Computed values

Task: estimate the r2SCAN-D4/SMD//B3LYP-D4 with no outer waters result for the aqueous conversion of [MoO2F2(OH)]⁻ (distorted trigonal bipyramidal, singlet) to [MoO2F2(OH)(H2O)]⁻ (octahedral, singlet) (H₂O(l) used to balance the equation) (remark: not checked against measurements).
Answer: standard ΔG at 25 °C 1.7 kJ/mol

Task: estimate the r2SCAN-D4/SMD//B3LYP-D4 with no outer waters result for the aqueous conversion of [Mn(C2H2N3)(H2O)5]⁺ (octahedral, sextet, ligand bound by 1 ring N) to [Mn(C2H3N3)(OH)(H2O)3]⁺ (trigonal bipyramidal, sextet, ligand bound by 1 ring N, protonated at ring N) (balanced by liquid water; ligand, in any protonation state: 1,2,4-triazole) (remark: not checked against measurements).
Answer: standard ΔG at 25 °C 26.3 kJ/mol

Q: What does r2SCAN-D4/SMD//B3LYP-D4 with no outer waters give for the aqueous conversion of [NbOF(OH)3(H2O)]⁻ (distorted octahedral, singlet) to [NbO2F(OH)]⁻ (tetrahedral, singlet) (H₂O(l) used to balance the equation) (remark: not checked against measurements)?
A: The standard ΔG at 25 °C is 22.8 kJ/mol.

Task: estimate the r2SCAN-D4/SMD//B3LYP-D4 with no outer waters result for the aqueous conversion of [Cu(C2H4NO2)(H2O)3]⁺ (square pyramidal, doublet, ligand bound by 1 O on N and 1 carbonyl O, protonated at amide N) to [Cu(C2H4NO2)(H2O)4]⁺ (octahedral, doublet, ligand bound by 1 O on N and 1 carbonyl O, protonated at amide N) (balanced by liquid water; ligand, in any protonation state: acetohydroxamate) (remark: not checked against measurements).
Answer: standard ΔG at 25 °C 6.0 kJ/mol

Q: What does PBE0-D3(BJ)/SMD//B3LYP-D4 with no outer waters give for the aqueous conversion of [Hf(NO2)(OH)3(H2O)2] (distorted octahedral, singlet, ligand bound by 1 O) to [Hf(NO2)(OH)3(H2O)3] (pentagonal bipyramidal, singlet, ligand bound by 1 N) (balanced by liquid water; ligand, in any protonation state: nitrite) (remark: not checked against measurements)?
A: The standard ΔG at 25 °C is 37.3 kJ/mol.

Q: What does PBE0-D3(BJ)/SMD//B3LYP-D4 with no outer waters give for the aqueous conversion of [Ga(C2H4NO2)(H2O)4]²⁺ (octahedral, singlet, ligand bound by 1 amine N and 1 carboxyl O) to [Ga(C2H5NO2)(OH)(H2O)4]²⁺ (octahedral, singlet, ligand bound by 1 carboxyl O, protonated at amine N) (balanced by liquid water; ligand, in any protonation state: glycinate) (remark: not checked against measurements)?
A: The standard ΔG at 25 °C is 6.6 kJ/mol.

Q: What does LC-ωPBE-D3(BJ)/SMD//B3LYP-D4 with no outer waters give for the aqueous conversion of [Ga(NH3)4(H2O)2]³⁺ (octahedral, singlet) to [Ga(NH3)4(H2O)]³⁺ (trigonal bipyramidal, singlet) (H₂O(l) used to balance the equation) (remark: not checked against measurements)?
A: The standard ΔG at 25 °C is 6.6 kJ/mol.

Q: What does ωB97M-V/SMD//B3LYP-D4 with no outer waters give for the aqueous conversion of [Ce(NH2O)(H2O)6]²⁺ (distorted dodecahedral, doublet, ligand bound by 1 O on N and 1 amine N) to [Ce(NH2OH)(OH)(H2O)6]²⁺ (square antiprismatic, doublet, ligand bound by 1 O on N, protonated at amine N) (balanced by liquid water; ligand, in any protonation state: hydroxylamine) (remark: not checked against measurements)?
A: The standard ΔG at 25 °C is 11.3 kJ/mol.

Q: What does ωB97M-V/SMD//B3LYP-D4 with no outer waters give for the aqueous conversion of [Fe(C6H5O7)(H2O)3]⁻ (octahedral, quintet, ligand bound by 1 alcohol OH and 2 carboxyl O, protonated at coordinated alcohol O) to [Fe(C6H5O7)(H2O)2]⁻ (trigonal bipyramidal, quintet, ligand bound by 1 alcohol OH and 2 carboxyl O, protonated at coordinated alcohol O) (balanced by liquid water; ligand, in any protonation state: citrate) (remark: not checked against measurements)?
A: The standard ΔG at 25 °C is 16.8 kJ/mol.

Q: What does PBE0-D3(BJ)/SMD//B3LYP-D4 with no outer waters give for the aqueous conversion of [BaF(OH)(H2O)7] (distorted tricapped trigonal prismatic, singlet) to [BaF(OH)(H2O)5] (capped trigonal prismatic, singlet) (H₂O(l) used to balance the equation) (remark: not checked against measurements)?
A: The standard ΔG at 25 °C is -9.8 kJ/mol.

Task: estimate the ωB97M-V/SMD//B3LYP-D4 with no outer waters result for the aqueous conversion of [Sc(C2O4)(H2O)5]⁺ (capped trigonal prismatic, singlet, ligand bound by 2 carboxyl O) to [Sc(C2O4)(H2O)4]⁺ (octahedral, singlet, ligand bound by 2 carboxyl O) (balanced by liquid water; ligand, in any protonation state: oxalate) (remark: not checked against measurements).
Answer: standard ΔG at 25 °C 5.1 kJ/mol

Q: What does ωB97M-V/SMD//B3LYP-D4 with no outer waters give for the aqueous conversion of [Cu(C3H2O4)2(H2O)]²⁻ (square pyramidal, doublet, ligand bound by 4 carboxyl O) to [Cu(C3H2O4)2]²⁻ (square planar, doublet, ligand bound by 4 carboxyl O) (balanced by liquid water; ligand, in any protonation state: malonate) (remark: not checked against measurements)?
A: The standard ΔG at 25 °C is 0.6 kJ/mol.

Task: estimate the LC-ωPBE-D3(BJ)/SMD//B3LYP-D4 with no outer waters result for the aqueous conversion of [La(HO2)2(H2O)5]⁺ (distorted tricapped trigonal prismatic, singlet, ligand bound by 2 O and 2 OH, protonated at coordinated O ×2) to [La(HO2)2(H2O)6]⁺ (capped square antiprismatic, singlet, ligand bound by 2 O and 1 OH, protonated at O and coordinated O) (balanced by liquid water; ligand, in any protonation state: peroxide) (remark: not checked against measurements).
Answer: standard ΔG at 25 °C 22.2 kJ/mol

Q: What does r2SCAN-D4/SMD//B3LYP-D4 with no outer waters give for the aqueous conversion of [Cd(C3H2O4)(H2O)6] (distorted capped trigonal prismatic, singlet, ligand bound by 1 carboxyl O) to [Cd(C3H2O4)(H2O)3] (trigonal bipyramidal, singlet, ligand bound by 2 carboxyl O) (balanced by liquid water; ligand, in any protonation state: malonate) (remark: not checked against measurements)?
A: The standard ΔG at 25 °C is -3.7 kJ/mol.

Q: What does ωB97M-V/SMD//B3LYP-D4 with no outer waters give for the aqueous conversion of [Ga(C3H5NO2S)(H2O)3]⁺ (octahedral, singlet, ligand bound by 1 amine N, 1 carboxyl O and 1 thiol S) to [Ga(C3H6NO2S)(OH)(H2O)2]⁺ (trigonal bipyramidal, singlet, ligand bound by 1 carboxyl O and 1 thiol S, protonated at amine N) (balanced by liquid water; ligand, in any protonation state: L-cysteinate) (remark: not checked against measurements)?
A: The standard ΔG at 25 °C is 9.1 kJ/mol.

Q: What does PBE0-D3(BJ)/SMD//B3LYP-D4 with no outer waters give for the aqueous conversion of [In(C3H7NO2)(OH)(H2O)4]²⁺ (octahedral, singlet, ligand bound by 1 carboxyl O, protonated at amine N) to [In(C3H6NO2)(H2O)4]²⁺ (octahedral, singlet, ligand bound by 1 amine N and 1 carboxyl O) (balanced by liquid water; ligand, in any protonation state: β-alaninate) (remark: not checked against measurements)?
A: The standard ΔG at 25 °C is -1.2 kJ/mol.

Task: estimate the r2SCAN-D4/SMD//B3LYP-D4 with no outer waters result for the aqueous conversion of [AsO2(H3SiO4)(OH)]⁻ (tetrahedral, singlet, ligand bound by 1 O, protonated at O ×3) to [As(H3SiO4)(OH)5]⁻ (octahedral, singlet, ligand bound by 1 O, protonated at O ×3) (balanced by liquid water; ligand, in any protonation state: silicate) (remark: not checked against measurements).
Answer: standard ΔG at 25 °C 28.7 kJ/mol

Task: estimate the PBE0-D3(BJ)/SMD//B3LYP-D4 with no outer waters result for the aqueous conversion of [In(C2H6O2)(H2O)5]³⁺ (octahedral, singlet, ligand bound by 1 alcohol OH, protonated at alcohol O and coordinated alcohol O) to [In(C2H6O2)(H2O)7]³⁺ (square antiprismatic, singlet, ligand bound by 1 alcohol OH, protonated at alcohol O and coordinated alcohol O) (balanced by liquid water; ligand, in any protonation state: ethylene glycol) (remark: not checked against measurements).
Answer: standard ΔG at 25 °C 36.1 kJ/mol

Q: What does r2SCAN-D4/SMD//B3LYP-D4 with no outer waters give for the aqueous conversion of [Fe(C6H4O2)(OH)(H2O)3] (distorted octahedral, sextet, ligand bound by 2 phenolic O) to [Fe(C6H5O2)(OH)2(H2O)2] (octahedral, sextet, ligand bound by 1 phenolic O and 1 phenolic OH, protonated at coordinated phenolic O) (balanced by liquid water; ligand, in any protonation state: catecholate) (remark: not checked against measurements)?
A: The standard ΔG at 25 °C is 25.5 kJ/mol.

Q: What does LC-ωPBE-D3(BJ)/SMD//B3LYP-D4 with no outer waters give for the aqueous conversion of [Co(HO2)(OH)(H2O)4] (octahedral, quartet, ligand bound by 1 O, protonated at O) to [Co(HO2)(OH)(H2O)3] (trigonal bipyramidal, quartet, ligand bound by 1 O, protonated at O) (balanced by liquid water; ligand, in any protonation state: peroxide) (remark: not checked against measurements)?
A: The standard ΔG at 25 °C is -15.1 kJ/mol.

Q: What does LC-ωPBE-D3(BJ)/SMD//B3LYP-D4 with no outer waters give for the aqueous conversion of [NbO(C2H3O2)(OH)2(H2O)] (distorted octahedral, singlet, ligand bound by 2 carboxyl O) to [NbO(C2H3O2)(OH)2(H2O)2] (octahedral, singlet, ligand bound by 1 carboxyl O) (balanced by liquid water; ligand, in any protonation state: acetate) (remark: not checked against measurements)?
A: The standard ΔG at 25 °C is 7.3 kJ/mol.

Task: estimate the PBE0-D3(BJ)/SMD//B3LYP-D4 with no outer waters result for the aqueous conversion of [Ce(C6H5O7)(H2O)6] (capped square antiprismatic, doublet, ligand bound by 1 alcohol OH and 2 carboxyl O, protonated at coordinated alcohol O) to [Ce(C6H5O7)(H2O)5] (dodecahedral, doublet, ligand bound by 1 alcohol OH and 2 carboxyl O, protonated at coordinated alcohol O) (balanced by liquid water; ligand, in any protonation state: citrate) (remark: not checked against measurements).
Answer: standard ΔG at 25 °C -7.8 kJ/mol

Task: estimate the PBE0-D3(BJ)/SMD//B3LYP-D4 with no outer waters result for the aqueous conversion of [Ru(C10H12N2O8)(H2O)]⁻ (octahedral, doublet, ligand bound by 2 amine N and 3 carboxyl O) to [Ru(C10H12N2O8)(H2O)2]⁻ (octahedral, doublet, ligand bound by 2 amine N and 2 carboxyl O) (balanced by liquid water; ligand, in any protonation state: ethylenediaminetetraacetate) (remark: not checked against measurements).
Answer: standard ΔG at 25 °C 32.8 kJ/mol

Task: estimate the ωB97M-V/SMD//B3LYP-D4 with no outer waters result for the aqueous conversion of [Zr(C2H5O7P2)(OH)(H2O)4] (dodecahedral, singlet, ligand bound by 3 phosphoryl O, protonated at alcohol O and phosphoryl O) to [Zr(C2H5O7P2)(OH)(H2O)3] (pentagonal bipyramidal, singlet, ligand bound by 3 phosphoryl O, protonated at alcohol O and phosphoryl O) (balanced by liquid water; ligand, in any protonation state: 1-hydroxyethane-1,1-diphosphonate) (remark: not checked against measurements).
Answer: standard ΔG at 25 °C -3.3 kJ/mol

Task: estimate the ωB97M-V/SMD//B3LYP-D4 with 12 explicit outer waters and a learned potential's vibrations result for the reaction [NbO(OH)3(H2O)2] (octahedral, singlet) → [NbO(OH)3(H2O)] (trigonal bipyramidal, singlet) in water (H₂O(l) used to balance the equation) (remark: not checked against measurements; unsure by about 10 kJ/mol).
Answer: standard ΔG at 25 °C 29.0 kJ/mol

Task: estimate the LC-ωPBE-D3(BJ)/SMD//B3LYP-D4 with no outer waters result for the aqueous conversion of [Cu(NH2OH)2(H2O)4]²⁺ (octahedral, doublet, ligand bound by 1 O on N and 1 amine N, protonated at O on N and amine N) to [Cu(NH2OH)2(H2O)4]²⁺ (octahedral, doublet, ligand bound by 2 amine N, protonated at O on N ×2) (ligand, in any protonation state: hydroxylamine) (remark: not checked against measurements).
Answer: standard ΔG at 25 °C 0.7 kJ/mol

Q: What does ωB97M-V/SMD//B3LYP-D4 with no outer waters give for the aqueous conversion of [Ga(HP2O7)(OH)(H2O)3]⁻ (octahedral, singlet, ligand bound by 2 phosphoryl O, protonated at phosphoryl O) to [Ga(H2P2O7)(OH)2(H2O)2]⁻ (octahedral, singlet, ligand bound by 2 phosphoryl O, protonated at phosphoryl O ×2) (balanced by liquid water; ligand, in any protonation state: pyrophosphate) (remark: not checked against measurements)?
A: The standard ΔG at 25 °C is 2.4 kJ/mol.

Q: What does ωB97M-V/SMD//B3LYP-D4 with no outer waters give for the aqueous conversion of [Bi(NH3)(H2O)7]³⁺ (dodecahedral, singlet) to [Bi(NH3)(H2O)6]³⁺ (pentagonal bipyramidal, singlet) (balanced by liquid water) (remark: not checked against measurements)?
A: The standard ΔG at 25 °C is 5.6 kJ/mol.

Task: estimate the ωB97M-V/SMD//B3LYP-D4 with 12 explicit outer waters and a learned potential's vibrations result for the aqueous conversion of [Mn(NH3)2(OH)(H2O)3]⁺ (octahedral, sextet) to [Mn(NH3)2(OH)(H2O)2]⁺ (trigonal bipyramidal, sextet) (balanced by liquid water) (remark: not checked against measurements; unsure by about 10 kJ/mol).
Answer: standard ΔG at 25 °C 20.0 kJ/mol

Q: What does PBE0-D3(BJ)/SMD//B3LYP-D4 with no outer waters give for the aqueous conversion of [TaO(C4H5O4)(OH)2(H2O)2] (distorted octahedral, singlet, ligand bound by 1 carboxyl O, protonated at carboxyl O) to [Ta(C4H4O4)(OH)3(H2O)] (octahedral, singlet, ligand bound by 2 carboxyl O) (balanced by liquid water; ligand, in any protonation state: succinate) (remark: not checked against measurements)?
A: The standard ΔG at 25 °C is 3.6 kJ/mol.

Q: What does ωB97M-V/SMD//B3LYP-D4 with no outer waters give for the aqueous conversion of [Bi(C2O4)(H2O)6]⁺ (square antiprismatic, singlet, ligand bound by 2 carboxyl O) to [Bi(C2O4)(H2O)4]⁺ (octahedral, singlet, ligand bound by 2 carboxyl O) (balanced by liquid water; ligand, in any protonation state: oxalate) (remark: not checked against measurements)?
A: The standard ΔG at 25 °C is -3.4 kJ/mol.

Q: What does LC-ωPBE-D3(BJ)/SMD//B3LYP-D4 with no outer waters give for the aqueous conversion of [Zr(C2H5O2)(OH)3(H2O)] (distorted octahedral, singlet, ligand bound by 1 alcohol O and 1 alcohol OH, protonated at coordinated alcohol O) to [Zr(C2H6O2)(OH)4(H2O)] (octahedral, singlet, ligand bound by 1 alcohol OH, protonated at alcohol O and coordinated alcohol O) (balanced by liquid water; ligand, in any protonation state: ethylene glycol) (remark: not checked against measurements)?
A: The standard ΔG at 25 °C is 18.1 kJ/mol.